Simulation summary

Within B3LYP-D4/C-PCM, the second transition state in the aqueous oxidation of the Si-H bond of Si(SiH3)(OH)2-H (a cluster model of silicon) by H2O2 with HF (3 further explicit waters, etchant at 1 mol/L, its parts already together, multistep oxidation; at this point: H-O forms, Si-H breaks, O-O breaks and 2 H transfers) is found to have a length of the Si–H bond to the leaving group of 1.607 Å and a magnitude of the imaginary wavenumber of 655 1/cm.

the second transition state in the aqueous cleavage of the Si-H bond of Si(CH3)3-H (a cluster model of hydrogen-rich SiC or SiCO) by OH⁻ (3 further explicit waters, etchant at 1 mol/L, associative path; at this point: Si-H breaks) was studied in B3LYP-D4/C-PCM, where its length of the Si–H bond to the leaving group equals 2.241 Å and its magnitude of the imaginary wavenumber equals 215 1/cm.

the transition state of the gas-phase ligand exchange WH2Cp2 + SiH3N(CH3)2 → WH(N(CH3)2)Cp2 + SiH4 (singlet path) was studied in ωB97X-D3(BJ), where its r(Si–H) for the bond being formed equals 1.63 Å and its Mayer bond order between the bond-forming Si and H atoms equals 0.59.

the gas-phase oxidative addition Mo(C6H6)(CO)2 + SiH2Cl2 → MoH(SiHCl2)(C6H6)(CO)2 was studied in ωB97X-D3(BJ) (remark: the bond is only partly broken in the product), where its r(Si···H) in the product (cleaved bond) equals 1.86 Å, its MBO of the broken Si–H bond in the product equals 0.32, its Mo-Si distance in the product (new bond) equals 2.42 Å, its MBO(Mo–Si) for the new bond in the product equals 0.83, its Mo-H distance in the product (new bond) equals 1.72 Å and its MBO(Mo–H) for the new bond in the product equals 0.58.

the second transition state in the aqueous oxidation of the Si-H bond of SiH(NH2)2-H (a cluster model of hydrogen-rich nitride or polysilazane) by peracetic acid (3 further explicit waters, etchant at 1 mol/L, multistep oxidation; at this point: H-O forms, Si-H breaks and O-O breaks) was studied in B3LYP-D4/C-PCM, where its length of the Si–H bond to the leaving group equals 1.589 Å and its magnitude of the imaginary wavenumber equals 628 1/cm.

the ligand redistribution SiH2ClCH3(g) + SiH4(g) → SiH3Cl(g) + SiH3CH3(g) was studied in ωB97X-D3(BJ), where its length of the new silicon–hydrogen bond in the first reaction product equals 1.48 Å, its Si–H Mayer bond order in the first product (new bond) equals 0.95, its partial atomic charge (Hirshfeld) on Si in product 1 equals 0.34 e, its Si-C bond length in the second product (bond formed by the reaction) equals 1.87 Å, its BO_Mayer(Si–C) of the new bond in product 2 equals 1.10 and its Hirshfeld charge on Si in the second product equals 0.31 e.

Within B3LYP-D4/C-PCM, the second intermediate in the aqueous cleavage of the Si-H bond of SiH(NH2)2-H (a cluster model of hydrogen-rich nitride or polysilazane) by HF2⁻ (3 further explicit waters, etchant at 1 mol/L, associative path; at this point: adduct) is found to have a length of the Si–H bond to the leaving group of 1.524 Å.

Within B3LYP-D4/C-PCM, the first intermediate in the aqueous cleavage of the Si-H bond of Si(OSiH3)(SiH3)2-H (a cluster model of silicon's native oxide) by water (helped by H3PO4) (3 further explicit waters, etchant at 1 mol/L, associative path; at this point: adduct) is found to have a length of the Si–H bond to the leaving group of 1.548 Å.